{"compound": "Al0.875Ga0.125As0.1875P0.8125/GaP on AlP(001)", "method": "HSE06 + SOC", "conduction-band edge of GaP above that of Al₀.₈₇₅Ga₀.₁₂₅As₀.₁₈₇₅P₀.₈₁₂₅ [eV]": 0.453, "valence-band edge of Al₀.₈₇₅Ga₀.₁₂₅As₀.₁₈₇₅P₀.₈₁₂₅ above that of GaP [eV]": -0.394, "calculated band gap E_g of Al₀.₈₇₅Ga₀.₁₂₅As₀.₁₈₇₅P₀.₈₁₂₅ [eV]": 2.090, "calculated band gap E_g of GaP [eV]": 2.149}